Computed values

r2SCAN+rVV10 run on bare W(110) slab, reaction Mo(PhEt)2 → C16H19Mo* + H* (by C-H scission; Mo(PhEt)2 = bis(ethylbenzene)molybdenum) at a full inhibitor layer of butanal (bound by butanal → C4H7O* + ½ H2; 4.0 per nm²), 1.48 nm² supercell finished: transition-state C–H distance (reacting atoms) = 1.58 Å, transition-state H–W distance (reacting atoms) = 1.79 Å, transition-state C–W distance (reacting atoms) = 2.45 Å
r2SCAN+rVV10 run on bare Ru(0001) slab, reaction Ru(tmm)(CO)3 → C7H5O3Ru* + H* (by C-H scission; Ru(tmm)(CO)3 = tricarbonyl(trimethylenemethane)ruthenium) at a full inhibitor layer of methanethiol (bound by MeSH → CH3S* + ½ H2; 6.3 per nm²), less one molecule per cell,, 1.57 nm² supercell (remark: an unconfirmed saddle; the inhibitors move aside, over an unknown barrier) finished: transition-state C–H distance (reacting atoms) = 1.55 Å, transition-state H–Ru distance (reacting atoms) = 1.65 Å, transition-state C–Ru distance (reacting atoms) = 2.16 Å
r2SCAN+rVV10 run on bare Cu(111), reaction Hf(NEtMe)4 → C12H31HfN4* + H* (by C-H scission; Hf(NEtMe)4 = tetrakis(ethylmethylamido)hafnium) at a full inhibitor layer of 3-hexyne (bound by hexyne → C6H9* + ½ H2; 2.7 per nm²), less one molecule per cell,, 1.48 nm² cell (remark: the inhibitors move aside, over an unknown barrier) finished: transition-state C–H distance (reacting atoms) = 2.07 Å, transition-state H–Cu distance (reacting atoms) = 1.83 Å, transition-state C–Cu distance (reacting atoms) = 3.49 Å
r2SCAN+rVV10 run on bare Pt(111) slab, reaction Hf(NMe2)4 → C8H23HfN4* + H* (by C-H scission; Hf(NMe2)4 = tetrakis(dimethylamido)hafnium) at a full inhibitor layer of 3-hexyne (bound by hexyne → C6H9* + ½ H2; 3.0 per nm²), less one molecule per cell,, 1.67 nm² supercell finished: transition-state C–H distance (reacting atoms) = 1.82 Å, transition-state H–Pt distance (reacting atoms) = 1.60 Å, transition-state C–Pt distance (reacting atoms) = 3.33 Å
r2SCAN+rVV10 run on bare Mo(110) slab, reaction Ru(tmm)(CO)3 → C7H5O3Ru* + H* (by C-H scission; Ru(tmm)(CO)3 = tricarbonyl(trimethylenemethane)ruthenium) at a full inhibitor layer of aniline (bound by aniline → C6H6N* + ½ H2; 2.6 per nm²), 1.54 nm² supercell (remark: the inhibitors move aside, over an unknown barrier) finished: transition-state C–H distance (reacting atoms) = 1.69 Å, transition-state H–Mo distance (reacting atoms) = 2.10 Å, transition-state C–Mo distance (reacting atoms) = 2.17 Å